SrGaO3 in Pm-3m / r²SCAN / fully quasi-harmonic mean linear thermal expansivity at T = 300 K computed with r2SCAN 13.3 ppm/°C / r²SCAN fraction of the positive part of CTE(300 K) compensated by modes with γi < 0 0.00 % / product of the modulus of elasticity E and the squared mean coefficient of linear thermal expansion at 300 K from r²SCAN 14.0 J/(m³ K²)